Computed values

r²SCAN+rVV10 predicts that VLaKO4 in P4/nmm, #129 has a maximum on-site magnetic moment of 0.67 Bohr magnetons, a magnetic polarization J of 0.00 T and an E(lowest non-FM order) − E(FM) of -74 meV per magnetic atom. r2SCAN meta-GGA gives FeTe in I-4m2 a magnetic moment of 0.00 μB/atom. DD-r²SCANH with spin-orbit coupling predicts that NiAgKF6 in F-43m, #216 has an offset of the lowest direct gap above the band gap computed with DD-r²SCANH of 0.00 eV. PET-MAD corrected by r²SCAN gives LuCuMo2O8 in P-1 (temperature: 1200) an abs(mean α_L) over 300–1200 K of 12.0 ppm/K. r²SCAN+rVV10 gives cesium strontium chloride in Imma, #74 a magnetic moment of 0.00 μB/atom. r²SCAN+U predicts that Sr3Ni2O12P2 in C2/m, #12 has a maximum on-site magnetic moment of 0.86 Bohr magnetons, a magnetic polarization J of 0.04 T, an unsigned degree of spin polarisation at E_F of 78 % and an E(lowest non-FM order) − E(FM) of 33 meV per magnetic atom. r2SCAN meta-GGA gives Ca2Co4GaSi3 in P4mm a density ρ of 5.15 g/cm³, a ΔE vs. competing phases of 43 meV atom⁻¹, a cohesive energy E_c of 4.45 eV atom⁻¹ and a DOS at the Fermi level of 0.40 per eV per atom. r²SCAN+rVV10 predicts that TaSiICl7 in Pm, #6 has an enthalpy of formation of -1.41 eV atom⁻¹. HSE06 hybrid DFT predicts that TaZrP2 in P6_3/mmc, #194 has a computed bandgap energy of 0.00 eV. r²SCAN+rVV10 gives Nb2CsCl5 in I4mm, #107 a magnetic moment of 0.00 μB/atom. r2SCAN meta-GGA predicts that Fe2YSi2 in I4/mmm, #139 has a shear modulus of 72.8 GPa and a Young's modulus of elasticity of 184 GPa. HSE06 hybrid DFT predicts that NaLi4MgBO9C2 in Pm, #6 (ISPIN = 1) has a computed minimum direct energy gap of 6.15 eV and a density ρ of 2.36 g/cm³. DFT (PBE) gives CaAl2S4 in I-4 an average volume per atom of 23.8 Å3/atom. r2SCAN meta-GGA predicts that (H3O)Cl3·H2O in Pc, #7 has an average volume per atom of 15.0 Å3/atom. DFT (PBE) predicts that Ta3HfHoC5 in R3m, #160 has a density ρ of 12.92 g/cm³, a ΔE vs. competing phases of -21 meV atom⁻¹ and a DOS at the Fermi level of 0.22 per eV per atom. DFT (PBE) gives Ag2SnSeS2 in Cc a density ρ of 5.06 g/cm³, a ΔE vs. competing phases of 5 meV atom⁻¹, a cohesive energy E_c of 3.06 eV atom⁻¹ and a DOS at the Fermi level of 0.011 per eV per atom. r2SCAN meta-GGA predicts that LiCuGe in P-4m2 has a magnetic moment of 0.00 μB/atom. r2SCAN meta-GGA gives Fe4ThYGe4 in P4/mmm, #123 (remark: the magnetic order is undecided) a magnetic moment of 0.00 μB/atom. r²SCAN+U+rVV10 gives MoV2Cl7 in Cc, #9 a maximum on-site magnetic moment of 2.42 Bohr magnetons, a magnetic polarization J of 0.00 T and an E(lowest non-FM order) − E(FM) of -42 meV per magnetic atom. a test of r²SCAN+U+rVV10's magnetic order (no splitting calculated) predicts that VOBr2 in Imm2 has a mean AM spin splitting at the HSE06 level of 0.000 eV. r²SCAN+rVV10 gives CoMnI in F-43m an average volume per atom of 17.2 Å3/atom. r2SCAN meta-GGA predicts that SnLi4 in R-3m, #166 has a maximum on-site magnetic moment of 0.04 Bohr magnetons, a magnetic polarization J of 0.03 T and an unsigned degree of spin polarisation at E_F of 36 %. DFT (PBE) gives metaboric acid in P2_12_12_1, #19 an enthalpy of formation of -1.85 eV atom⁻¹. Experiment gives HBO2 (orthorhombic, Pnma) a formation enthalpy of -788.76 kJ/mol, or -2.0437 eV/atom (298 K). r²SCAN+rVV10 gives dicesium oxide in Pnma, #62 a magnetic moment of 0.00 μB/atom. DFT (PBE) predicts that Cs2LiGdI6 in Fm-3m has a magnetic moment of 0.00 μB/atom. r2SCAN meta-GGA predicts that Ba7Mn16P16 in P4/mmm has a magnetic moment of 0.00 μB/atom. DFT (PBE) gives Ti3NdSb4 in Fmmm, #69 a bulk modulus of 78 GPa. HSE06 hybrid DFT gives HgTl2Te4 in I-4, #82 a computed bandgap energy of 0.42 eV. DFT (PBE) gives Ir3Sc in P6_3/mmc, #194 a shear modulus of 109.7 GPa and a Young's modulus of elasticity of 285 GPa. r²SCAN+rVV10 gives FeMn2K2S4 in Ibam, #72 a computed minimum direct energy gap of 0.66 eV. HSE06 hybrid DFT predicts that PdPbBr6 in P4_2/m, #84 has a computed bandgap energy of 1.69 eV. r2SCAN meta-GGA predicts that Sc3BiCaTe4 in P2/m, #10 has an average volume per atom of 30.8 Å3/atom.